According to r²SCAN, NbVO4 [Cmmm] (+2.25% uniaxial strain along [001], other dimensions held) has a mean distance to the nearest neighbour of 1.998 Å, a shortest distance from Nb to its first shell of neighbours of 1.974 Å and a longest distance from Nb to its first shell of neighbours of 2.019 Å. At the GGA-PBE level, cubic perovskite caesium cadmium fluoride [Pm-3m] (+3.6% [001]/[110] shear strain) shows a mean distance to the nearest neighbour of 2.460 Å, a shortest distance from F to its first shell of neighbours of 2.280 Å and a longest distance from F to its first shell of neighbours of 2.280 Å. According to PBE+D3(BJ), AuGaS2 [P-6m2] (on the lattice of TlGaS2) has a mean distance to the nearest neighbour of 2.353 Å and a mean distance from the Au site to its 4 nearest neighbours of 2.462 Å. According to GGA-PBEsol, a sheet of CdFePBr (remark: not the ground state) has a mean distance to the nearest neighbour of 2.449 Å, a height between the outermost atoms of 3.349 Å, a lattice constant a of 3.514 Å, a lattice constant b of 4.410 Å and a mean distance from the Cd site to its 8 nearest neighbours of 2.736 Å. According to GGA-PBEsol, HfZr2NbO8 [Pmm2] (uniaxial ε_[100] = +3%, ε⊥ = 0) has a mean distance to the nearest neighbour of 2.067 Å, a shortest distance from Hf to its first shell of neighbours of 2.058 Å and a longest distance from Hf to its first shell of neighbours of 2.087 Å. At the GGA-PBE level, ZrCuSi2 [P4/nmm] (-3% (001) biaxial strain, out-of-plane dimension fixed) shows a mean distance to the nearest neighbour of 2.500 Å, a shortest distance from Zr to its first shell of neighbours of 2.684 Å and a longest distance from Zr to its first shell of neighbours of 3.017 Å. According to GGA-PBEsol, ordered Zr0.5Hf0.5Si [Pm] (at the lattice parameters of ZrTiSi2) has a mean distance to the nearest neighbour of 2.525 Å and a mean distance from the Hf site to its 7 nearest neighbours of 2.687 Å. At the r²SCAN level, lanthanum dititanate [Cmc21] (+3% (001) biaxial strain, out-of-plane dimension fixed) shows a mean distance to the nearest neighbour of 2.000 Å, a shortest distance from Ti to its first shell of neighbours of 1.782 Å and a longest distance from Ti to its first shell of neighbours of 2.270 Å. According to GGA-PBE, MoHfP2 [P-3m1] (+3.6% uniaxial strain along [11-20], other dimensions held) has a mean distance to the nearest neighbour of 2.540 Å, a shortest distance from Mo to its first shell of neighbours of 2.506 Å and a longest distance from Mo to its first shell of neighbours of 2.519 Å. At the r²SCAN level, RuNi [P4/mmm] (+1.5% [001]/[100] shear strain) shows a mean distance to the nearest neighbour of 2.561 Å, a shortest distance from Ni to its first shell of neighbours of 2.561 Å and a longest distance from Ni to its first shell of neighbours of 2.589 Å. At the GGA-PBEsol level, an ultrathin sheet of ZrTiSnS6 (at the lattice parameters of ZrTiSnSe6) shows a mean distance to the nearest neighbour of 2.482 Å, a height between the outermost atoms of 2.953 Å and a mean distance from the S site to its 3 nearest neighbours of 2.548 Å. According to GGA-PBE, PtAgCuAl [Pmmm] (uniaxial ε_[001] = +3.6%, ε⊥ = 0) has a mean distance to the nearest neighbour of 2.665 Å, a shortest distance from Cu to its first shell of neighbours of 2.665 Å and a longest distance from Cu to its first shell of neighbours of 2.914 Å. At the r²SCAN level, La3Ag3Si2Ge [P-6] (+1% (0001) biaxial strain, out-of-plane dimension fixed) shows a mean distance to the nearest neighbour of 2.934 Å, a shortest distance from Si to its first shell of neighbours of 2.848 Å and a longest distance from Si to its first shell of neighbours of 3.143 Å. At the GGA-PBEsol level, TiNbN2 [P4/mmm] (at the lattice parameters of HfNbN2) shows a mean distance to the nearest neighbour of 2.218 Å and a mean distance from the Ti site to its 6 nearest neighbours of 2.219 Å. At the GGA-PBEsol level, KCdAs [P4/nmm] (on the lattice of KMnAs) shows a mean distance to the nearest neighbour of 2.868 Å and a mean distance from the Cd site to its 4 nearest neighbours of 2.718 Å. At the GGA-PBEsol level, Mg2GeSiO6 [R3] (-3.6% (0001) biaxial strain, out-of-plane dimension fixed) shows a mean distance to the nearest neighbour of 1.814 Å, a shortest distance from Si to its first shell of neighbours of 1.740 Å and a longest distance from Si to its first shell of neighbours of 1.815 Å. According to GGA-PBEsol, NbVO5 [Cm] (+3% biaxial strain in the (001) plane, other dimensions held) has a mean distance to the nearest neighbour of 1.782 Å. According to r²SCAN, Ga4Al2P3As3 [P3m1] (uniaxial ε_[11-20] = +1%, ε⊥ = 0) has a mean distance to the nearest neighbour of 2.402 Å, a shortest distance from As to its first shell of neighbours of 2.427 Å and a longest distance from As to its first shell of neighbours of 2.465 Å. According to r²SCAN, a sheet of ZrPtSe2Te2 (+3% biaxial strain in its plane) has a mean distance to the nearest neighbour of 2.635 Å, a height between the outermost atoms of 3.302 Å, a shortest distance from Se to its first shell of neighbours of 2.566 Å and a longest distance from Se to its first shell of neighbours of 2.684 Å. According to GGA-PBEsol, TaZrC2 [R-3m] (at the lattice parameters of TaNbC2) has a mean distance to the nearest neighbour of 2.205 Å and a mean distance from the Zr site to its 6 nearest neighbours of 2.261 Å. At the GGA-PBE level, NbRuB [P-62m] (+3% uniaxial strain along [11-20], other dimensions held) shows a mean distance to the nearest neighbour of 2.374 Å, a shortest distance from Ru to its first shell of neighbours of 2.237 Å and a longest distance from Ru to its first shell of neighbours of 2.833 Å. According to GGA-PBEsol, a sheet of ZnFePBr (remark: not the ground state) has a mean distance to the nearest neighbour of 2.369 Å, a height between the outermost atoms of 3.274 Å, a lattice constant a of 3.454 Å, a lattice constant b of 3.912 Å and a mean distance from the Zn site to its 8 nearest neighbours of 2.553 Å. According to GGA-PBE, NbSn2 [Fddd] (at the lattice parameters of VSn2) has a mean distance to the nearest neighbour of 2.804 Å and a mean distance from the Nb site to its 10 nearest neighbours of 2.836 Å. At the GGA-PBE level, Ga2AlP2As [P3m1] (on the lattice of In2AlP2As) shows a mean distance to the nearest neighbour of 2.530 Å and a mean distance from the Ga site to its 4 nearest neighbours of 2.545 Å. At the GGA-PBE level, TaOS [Cmmm] (at the lattice parameters of TaOSe) shows a mean distance to the nearest neighbour of 2.218 Å and a mean distance from the S site to its 3 nearest neighbours of 2.557 Å. At the rev-vdW-DF2 level, 2H-tungsten telluride (+1.5% (0001) biaxial strain, out-of-plane dimension fixed) shows a mean distance to the nearest neighbour of 2.747 Å, a shortest distance from Te to its first shell of neighbours of 2.747 Å and a longest distance from Te to its first shell of neighbours of 2.747 Å. According to GGA-PBE, Pb3Hg2ZnTe6 [P3m1] (on the lattice of Cd3Hg2ZnTe6) has a mean distance to the nearest neighbour of 2.797 Å and a mean distance from the Pb site to its 4 nearest neighbours of 2.983 Å. According to GGA-PBEsol, a sheet of BiSbSeTe2 (-3% biaxial strain in its plane) has a mean distance to the nearest neighbour of 2.971 Å, a height between the outermost atoms of 7.346 Å, a shortest distance from Te to its first shell of neighbours of 2.945 Å and a longest distance from Te to its first shell of neighbours of 2.997 Å. According to GGA-PBE, Li2GaAlGe2 [R3m] (+5.4% shear strain between [11-20] and [0001]) has a mean distance to the nearest neighbour of 2.590 Å, a shortest distance from Al to its first shell of neighbours of 2.581 Å and a longest distance from Al to its first shell of neighbours of 2.642 Å. At the DFT-LDA level, TiTaWMo [Cmm2] (+1.6% (010) biaxial strain, out-of-plane dimension fixed) shows a mean distance to the nearest neighbour of 2.722 Å, a shortest distance from Ta to its first shell of neighbours of 2.769 Å and a longest distance from Ta to its first shell of neighbours of 2.791 Å. According to GGA-PBE, PbSi7C8 [P3m1] (-3% uniaxial strain along [0001], other dimensions held) has a mean distance to the nearest neighbour of 1.873 Å, a shortest distance from Si to its first shell of neighbours of 1.804 Å and a longest distance from Si to its first shell of neighbours of 1.923 Å. According to GGA-PBEsol, CoAgSi2 [Pmc21] (-3% biaxial strain in the (100) plane, other dimensions held) has a mean distance to the nearest neighbour of 2.282 Å, a shortest distance from Co to its first shell of neighbours of 2.212 Å and a longest distance from Co to its first shell of neighbours of 2.352 Å.